Task: estimate the rev-vdW-DF2 result for NH3* dissociation into NH2* + H* on the Ir(111) surface at an acac coverage of 1.9 nm⁻² (1.61 nm² cell, acac: acetylacetonate) (remark: this method missed its lab check on clean surfaces' barriers).
Answer: intrinsic activation energy of the surface step, from the adsorbed reactant 1.34 eV and Ea,rev (from separately adsorbed products) 0.77 eV

Q: What does r²SCAN give for an O atom (bonded to 1 In, 1 Ga and 1 Zn; 2.99 Å from the defect) at interstitial H (charge -1; as a hydroxyl; nearest metals Ga at 2.4 Å, In at 2.6 Å, In at 2.8 Å, Ga at 2.8 Å and In at 2.8 Å) in low-density a-InGaZnO4 (ρ = 5.53 g/cm³) (remark: such values missed their lab check; a learned potential made the glass; the structure isn't a minimum in HSE06; metals trap two of the electrons, and in HSE06 such forms are almost never as stable as charge +1; includes a lasting rearrangement of the glass)?
A: The ¹⁷O quadrupolar coupling constant C_Q is 4.83 MHz and the asymmetry parameter η of the electric field gradient tensor is 0.42.

Task: estimate the detailed balance with unit sticking on rev-vdW-DF2 result for I2 adsorbed on Si-terminated t-MoSi2(112) (remark: this method missed its lab check on binding energies).
Answer: log10(kd/s⁻¹) for desorption at 200 °C 2.5, log10(kd/s⁻¹) for desorption at 300 °C 4.7 and log10(kd/s⁻¹) for desorption at 400 °C 6.2

Task: estimate the optB88-vdW//rev-vdW-DF2 result for an adlayer of NH2 on Ru(0001) (1.02 nm² cell).
Answer: average formation energy per adsorbate at a coverage of 1.0 nm⁻², relative to gas-phase NH3 and H2 -0.73 eV, average formation energy per adsorbate at a coverage of 3.9 nm⁻², relative to gas-phase NH3 and H2 -0.67 eV, average formation energy per adsorbate at a coverage of 7.9 nm⁻², relative to gas-phase NH3 and H2 -0.66 eV, average formation energy per adsorbate at a coverage of 9.8 nm⁻², relative to gas-phase NH3 and H2 -0.48 eV, average formation energy per adsorbate at a coverage of 11.8 nm⁻², relative to gas-phase NH3 and H2 -0.37 eV and average formation energy per adsorbate at a coverage of 12.8 nm⁻², relative to gas-phase NH3 and H2 -0.21 eV

Task: estimate the r2SCAN+rVV10 result for the clean (10-10) surface of GaN following HF adsorption to a coverage of 3.0 molecules/nm² (0.99 nm² surface cell) (remark: from a provisional projection).
Answer: avg. ICOHP (Ga–N back bonds, intact), before modification, surface Ga binding 1 added F -6.69 eV and mean ICOHP of the intact Ga–N back bonds after modification, for surface Ga bonded to 1 added F -5.57 eV

Q: What does r2SCAN ΔSCF on HSE06 geometries give for an O atom (bonded to 3 Al at 1.74 to 2.02 Å; 4.8 Å from the defect's centre; 0.2 Å into the amorphous Al2O3 from the interface) at an O vacancy with added NH (charge 0; 1.1 Å into the amorphous In3GaZn2O8 from the interface) in a stack of amorphous Al2O3 on amorphous In3GaZn2O8 (remark: atoms' shifts narrowly missed their lab check; one small model of the interface)?
A: The O 1s CLS vs. the same atom with the defect absent is 0.40 eV.

Q: What does optB88-vdW//rev-vdW-DF2 give for *AlCl2F → *AlClF + *Cl on Al3Ta(110) (Al-terminated) (remark: the same calculation in rev-vdW-DF2 missed its lab check)?
A: The intrinsic activation energy of the surface step, from the adsorbed reactant is 0.63 eV and the energy of the activated complex relative to the reactant in the gas phase is -1.76 eV.

Q: What does r²SCAN give for the H-decorated Σ13 [001](320) symmetrical tilt boundary in fcc copper (interstitial dopant, areal concentration 4.34×10¹⁸ m⁻²)?
A: The minimum H-Cu distance is 1.80 Å, the Bader charge of the H solute is -0.29 e and the solute-induced expansion normal to the boundary (relative to the clean boundary) is 0.07 Å.

Task: estimate the transition-state theory on PBEsol with r2SCAN+rVV10's prefactor result for a lone Re adatom at an A-type step edge on the Re(0001) surface (remark: the same calculation in r2SCAN+rVV10 missed its lab check on barriers).
Answer: edge-diffusion jump rate per path along the base of the step at 25 °C 2.3e-07 s⁻¹, edge-diffusion jump rate per path along the base of the step at 100 °C 0.0016 s⁻¹, edge-diffusion jump rate per path along the base of the step at 250 °C 36 s⁻¹ and edge-diffusion jump rate per path along the base of the step at 400 °C 9600 s⁻¹

Q: What does RPBE + a wind-force scattering model give for the hop of a single Ir impurity into an adjacent Mo vacancy in Mo in #229 (jump distance 2.73 Å, fractional displacement (0.5, 0.5, 0.5)) (remark: the same calculation in r2SCAN missed its lab check; its sign is often wrong in transition metals)?
A: The wind effective valence times resistivity, K, with the current parallel to the atomic jump (negative sign for a wind force along the electron flow) is -211 uOhm cm.

Q: What does RPBE//rev-vdW-DF2 give for RhCp(CO)2 adsorbed on Rh(111) precovered with 1.3 (Cp) per nm² (surface cell area 1.57 nm²) (remark: the same calculation in rev-vdW-DF2 missed its lab check on clean surfaces; it may split as it lands)?
A: The adsorption energy E_ads (negative = bound) is -1.32 eV.

Task: estimate the PBE0-D3(BJ)//ωB97X-D3(BJ) (ωB97X-V for some structures) result for the reactant complex of the gas-phase oxidative addition Ru(cymene) + NH3 → RuH(cymene)(NH2) (triplet; cymene: p-cymene) (remark: not checked against measurements).
Answer: relative enthalpy ΔH at 298 K (isolated reactants taken as zero) -96.2 kJ mol⁻¹

Q: What does binary-encounter-Bethe (BEB) theory on Hartree-Fock orbitals with an ωB97M-V threshold give for gaseous Ir(C5Me5)(C2H4)2 (name: bis(ethylene)(pentamethylcyclopentadienyl)iridium) (remark: not checked against measurements; Hartree-Fock's electronic state may differ from DFT's)?
A: The electron-impact ionisation rate coefficient for Maxwellian electrons at kT = 2 eV is 1.8e-15 m³/s, the electron-impact ionisation rate coefficient for Maxwellian electrons at kT = 3 eV is 1.1e-14 m³/s, the electron-impact ionisation rate coefficient for Maxwellian electrons at kT = 5 eV is 5.9e-14 m³/s and the electron-impact ionisation rate coefficient for Maxwellian electrons at kT = 10 eV is 2.8e-13 m³/s.

Q: What does rev-vdW-DF2//r2SCAN+rVV10 give for F2 adsorbed on monolayer MoS2 (freestanding) (coverage 0.72 per nm², reacted: split into 2 × F (on S), 1 F-F bond opened) (remark: not checked against measurements; other products may be lower)?
A: The reactive chemisorption energy, gas-phase reference (negative = exothermic) is -1.80 eV.

Q: What does r2SCAN-D4//ωB97X-D3(BJ) give for the gas-phase ion-pair formation e⁻ + YH(OMe)2 → YH(OMe)⁺ + OCH3⁻ + e⁻ (remark: not checked against measurements)?
A: The 0 K thermochemical threshold energy is 9.01 eV.

Task: estimate the B3LYP-D4/C-PCM result for the third transition state in the aqueous cleavage of the Si-Si bond of Si(OH)3-SiH3 (a cluster model of silicon) by water (helped by F⁻) (3 further explicit waters, etchant at 1 mol/L, associative path; at this point: 3 H transfers).
Answer: r(Si–Si_leaving) 4.108 Å and unsigned wavenumber of the imaginary mode 889 cm-1

Q: What does B2GP-PLYP-D3(BJ)//ωB97X-D3(BJ) give for gaseous V(OH) (name: hydroxovanadium) (remark: not checked against measurements)?
A: The ionization energy without geometry relaxation is 6.85 eV, the adiabatic ionization potential is 6.73 eV, the EA_v is 0.67 eV, the EA_adiab is 0.71 eV and the vertical detachment energy of the anion is 0.74 eV.

Q: What does PBE0-D3(BJ) on r2SCAN+rVV10 geometries give for one triplet O2 molecule in amorphous SiC:H dielectric whose H atomic fraction is 42% (represented by Si40C44H60) (energetically preferred site in one glass model, centered 2.24 Å from the nearest atom of the unperturbed network, closest approach O–H at 2.42 Å) (remark: not checked against measurements; the glass is a bond-switching model; the search can miss sites where the gas takes an electron or reacts)?
A: The incorporation energy E_inc (free-gas reference, negative means bound) is -0.01 eV.

Task: estimate the r2SCAN molecular dynamics result for the recoil ejection of H from the surface of Si0.5Ge0.5(100), with OH on each dimer's Si and H on its Ge, on alternate sides of the row (kick along the outward normal to the H atom, which has 1 H-O bond to the surface and is outermost, 1.22 nm² cell at 0 K, one trajectory after a recoil of 5.239 eV).
Answer: potential energy gained by the system at time 1.81 fs 1.77 eV, potential energy gained by the system at time 4.31 fs 3.68 eV, potential energy gained by the system at time 9.4 fs 4.39 eV and potential energy gained by the system at time 17.12 fs 4.16 eV

Task: estimate the transition-state theory on r2SCAN+rVV10 (no better than guessing on published processes) result for the initial uptake of MoO2Cl2 after the inhibitor aniline (100 Pa; a layer with a one-molecule gap in each cell wherever it stays) on bare Mo(110) versus amorphous Ta2O5 with 4.7 OH per nm² (precursor at 10 Pa) (remark: this method missed its lab check on sticking probabilities; first steps on ideal surfaces, not a film's selectivity; one patch of a glass that a learned potential made; the slab has a lower form; this approach missed its lab check on selectivity; uptake on Mo(110) may be too high; uptake on Ta2O5 may be too low).
Answer: log10 of the ratio of the uptake rate on Mo(110) to that on Ta2O5 at 250 °C 4.7, log10 of the ratio of the uptake rate on Mo(110) to that on Ta2O5 at 400 °C 4.7 and log10 of the ratio of the uptake rate on Mo(110) to that on Ta2O5 at 550 °C 4.6

Q: What does HSE give for the point defect F_O in rocksalt MgO (charge-state-specific ground-state geometry) (remark: not checked against measurements)?
A: The one third of the trace of the isotropic elastic dipole tensor, Tr(P)/3, in the +1 charge state with the Fermi energy at the valence-band edge (positive if the defect expands the lattice) is 2.1 eV.

Q: What does r2SCAN on r2SCAN+rVV10 geometries give for a surface O atom (bonded to 5 Al; 2.2 Å below the adsorbate-free surface's top heavy atom; one of 2 alike) beside reacted GaMe3 (split into CH3Ga (on O) and 2 × CH3 (on Al)) on clean α-Al2O3(0001) surface (areal coverage of 0.73 per square nanometer) (remark: other products may be lower)?
A: The Bader charge on O in the ground state is -1.70 e, the Bader charge on core-ionised O, counting the hole's positive charge is -0.99 e and the range of initial-state O 1s core-level shifts among like atoms (max − min) is 0.09 eV.

Q: What does r2SCAN + T-matrix and Boltzmann transport give for Bi on C's site in 4H-SiC in P63mc (4H polytype, hexagonal (h) C site, charge +1, no free-carrier scattering, 1e20 defects/cm³) (remark: this method missed its lab check on dopants that give free carriers)?
A: The average defect scattering rate of 2 THz phonons from mass contrast alone is 6.1 ns⁻¹, the average defect scattering rate of 3 THz phonons from mass contrast alone is 93 ns⁻¹, the average defect scattering rate of 4 THz phonons from mass contrast alone is 930 ns⁻¹, the average defect scattering rate of 6 THz phonons from mass contrast alone is 120 ns⁻¹, the average defect scattering rate of 8 THz phonons from mass contrast alone is 61 ns⁻¹ and the average defect scattering rate of 12 THz phonons from mass contrast alone is 80 ns⁻¹.

Q: What does PBEsol + Boltzmann transport give for C54 TiGe2 in #70 (a < b < c axis setting) (remark: the same calculation in r2SCAN missed its lab check)?
A: The electron mean free path in the a direction at 295 K, as the ρλ product over the electron-phonon resistivity is 10.2 nm, the electron mean free path λ along b at 295 K, from the ρλ product and the phonon-limited resistivity is 10.0 nm, the electron mean free path λ along c at 295 K, from the ρλ product and the phonon-limited resistivity is 11.8 nm, the electron mean free path along [100], weighted by contribution to the current, at 295 K is 11.1 nm, the current-weighted electron mean free path along the b axis at 295 K is 11.2 nm and the current-weighted electron MFP along c at 295 K is 12.9 nm.

Task: estimate the rev-vdW-DF2 result for the band of the antisymmetric deformation of SiH3 bonded to Si (2 modes per cell) at the reacting site after the step SiH3Cl(g) → SiH3* + Cl* (at two bonded surface atoms (bare Si and bare Si)) on otherwise H-terminated Si(110) (cell area 1.3 nm²) (remark: the product may have lower forms).
Answer: intensity-weighted ⟨ν̃_harm⟩ 905 cm-1

Task: estimate the PBE0-D3(BJ) result for the gas-phase reaction IrCl(PF3)2 + H2 → IrH(PF3)2 + HCl (remark: not checked against measurements; the saddle lies below the separated products; oxidative addition wasn't searched).
Answer: HTS − ΣH(separated reactants) at 298 K, one step 31.5 kJ mol⁻¹ and entropic term ΔS‡ of the one-step barrier at 298 K and 1 bar, measured from separated reactants -106 J/(mol K)

Q: What does RPBE//r2SCAN+rVV10 give for the reaction Si3H8(g) → SiH(SiH3)2* + H* (dissociative adsorption) at neighbouring atoms of two dimers in one row (bare Ge and bare Ge) on 2×1 reconstruction of the clean Ge(001) surface (2.56 nm² surface cell) (remark: not checked against measurements)?
A: The adsorption energy of the reactant before it reacts (negative values mean binding) is 0.49 eV and the energy of reaction, from isolated reactants to product is -0.60 eV.

Q: What does r2SCAN+rVV10 give for the reaction Ga-O + H2O → Ga-OH + H-O of one molecule with one Ga-O bond in amorphous-phase Ga2O3 (at one 1.79 Å bond picked for a low product, with the attacked Ga bonded to 4 O, and the leaving O to 2 Ga at an angle of 103° to the bond, before the molecule comes) (remark: a learned potential made the glass)?
A: The partial charge of the attacked gallium from Bader analysis is 1.90 e and the net atomic charge of the leaving O from Bader analysis is -1.23 e.

Q: What does rev-vdW-DF2 give for NH2 adsorbed on the Hf/N termination of HfN(100) (remark: this method missed its lab check; the program warned about an electronic state)?
A: The formation energy w.r.t. NH3(g) + H2(g) is -1.13 eV.

Task: estimate the r²SCAN result for an O atom (bonded to 1 Ga and 2 Zn; to 1 In, 1 Ga and 2 Zn without the defect; 3.22 Å from the defect) at an O vacancy (charge 0; the missing O was bonded to 3 In and 1 Zn; nearest metals In at 1.8 Å, Zn at 1.8 Å, In at 2.2 Å, In at 2.9 Å and Zn at 3.7 Å) in amorphous indium gallium zinc oxide with an atomic ratio of In:Ga:Zn = 1:1:2 (remark: not checked against measurements; a learned potential made the glass; with the core hole its sign may differ).
Answer: initial-state O 1s core-level shift (CLS) from the mean O binding energy in the defect-free film -0.13 eV and O 1s BE shift (initial state only, same atom, defective minus pristine) -0.40 eV

Task: estimate the r2SCAN ΔSCF on r2SCAN+rVV10 geometries result for a C atom (in C10H31N5Ta; bonded to 3 H and N; one of 10 alike) of reacted Ta(NMe2)5 (turned into C10H31N5Ta (with H from the slab, on O)) on α-cristobalite SiO2(101) with 4.9 Q³ silanols/nm² (areal coverage of 0.61 per square nanometer) (remark: its lab check passed, but had no case like this; other products may be lower).
Answer: C 1s BE (vs. E_vac of the adsorbate-free surface, one-point calibration to experiment) 290.88 eV

Q: What does HSE06 on r2SCAN geometries give for ZnO (P63mc) with I on 6.25% of the O sites (2.6×10²¹ cm⁻³) (periodic array of neutral dopants, at the undoped r2SCAN lattice, no spin-orbit coupling) (remark: not checked against measurements)?
A: The height of the Fermi level above the conduction band bottom in the undoped crystal with the same free-electron density and a uniform neutralising background is 1.854 eV.